Simulation summary

tetragonal Ba1 H1 K2 Sb1 (P4/mmm)
functional: r²SCAN+rVV10
energy of formation: -0.73 eV/atom

cubic Br6 Fr2 Th1 (Fm-3m)
functional: r²SCAN+rVV10
energy of formation: -2.06 eV/atom

BaSrTi2N4 (P4mm)
functional: r²SCAN
energy of formation: -1.55 eV/atom

orthorhombic Ca1 La1 Pd2 (Amm2)
functional: r²SCAN
energy of formation: -0.79 eV/atom

monoclinic Al4 Hf3 Zn2 (C2/m)
functional: r²SCAN
energy of formation: -0.42 eV/atom

monoclinic Br2 O2 Sr1 (C2/m)
functional: r²SCAN+rVV10
energy of formation: -1.43 eV/atom

YbHf(PO4)2 (C2/m)
functional: r²SCAN
energy of formation: -3.01 eV/atom

orthorhombic C1 Co2 Eu2 Ge1 (Immm)
functional: r²SCAN
energy of formation: -0.31 eV/atom

Pd8Zn3P2 (Cmmm)
functional: r²SCAN
energy of formation: -0.48 eV/atom

monoclinic Rh2 Sn4 Y3 (C2/m)
functional: r²SCAN
energy of formation: -0.81 eV/atom

monoclinic P1 S5 Sc6 (C2/m)
functional: r²SCAN
energy of formation: -2.07 eV/atom

Y4RuIn2 (C2/m)
functional: r²SCAN
energy of formation: -0.48 eV/atom

rhombohedral Al3 Cu1 Rh4 (R-3m)
functional: r²SCAN
energy of formation: -0.92 eV/atom

monoclinic La6 P1 S2 Te3 (C2/m)
functional: r²SCAN+rVV10
energy of formation: -2.08 eV/atom

Ti3InO (Cmcm)
functional: r²SCAN
energy of formation: -1.27 eV/atom

rhombohedral Cu2 Ga7 La3 (R-3m)
functional: r²SCAN
energy of formation: -0.56 eV/atom

AgInAl4Se8 (C2)
functional: r²SCAN+rVV10
energy of formation: -0.86 eV/atom

orthorhombic Br1 I4 Tl5 (Immm)
functional: r²SCAN+rVV10
energy of formation: -0.74 eV/atom

orthorhombic Br1 Lu1 Te1 (Pmmn)
functional: r²SCAN+rVV10
energy of formation: -1.75 eV/atom

trigonal Ru1 V2 (P-3m1)
functional: r²SCAN
energy of formation: -0.37 eV/atom

cubic Cu1 Ga1 Sc2 (Fm-3m)
functional: r²SCAN
energy of formation: -0.50 eV/atom

orthorhombic As1 Be1 O4 Rb1 (Pna2₁)
functional: r²SCAN
energy of formation: -2.10 eV/atom

rhombohedral Ag6 In1 Zn1 (R-3)
functional: r²SCAN
energy of formation: 0.06 eV/atom

orthorhombic Ca1 Cu1 O8 Pu2 (Cmmm)
functional: r²SCAN+U
energy of formation: -2.40 eV/atom

rhombohedral Ni3 Rh1 Sc2 (R-3m)
functional: r²SCAN
energy of formation: -0.57 eV/atom

orthorhombic Ga1 Ta6 W5 (Immm)
functional: r²SCAN
energy of formation: -0.11 eV/atom

orthorhombic Pd3 Pt3 Y2 (Pmmm)
functional: r²SCAN
energy of formation: -0.98 eV/atom

monoclinic C₁₄H₁₂Br₂CoO₆ (C2/c)
functional: r²SCAN+rVV10
energy of formation: -0.36 eV/atom

ZnMnSnO4 (Imma)
functional: r²SCAN+U
energy of formation: -1.88 eV/atom

monoclinic P3 S1 Sc6 Se2 (C2/m)
functional: r²SCAN
energy of formation: -1.88 eV/atom

Ca3Fe5Sn3O16 (Pm)
functional: r²SCAN+U
energy of formation: -2.12 eV/atom

SbP2O6F2 (P-3)
functional: r²SCAN+rVV10
energy of formation: -2.19 eV/atom